First-principles data

silicon dioxide [C222<sub>1</sub>, #20], (110) facet, t<sub>film</sub> = 4.3 Å by GGA-PBEsol => E<sub>vac</sub> − E<sub>VBM</sub> 8.4 eV; vs measured: SiO2 (amorphous): ionisation energy 9.4 eV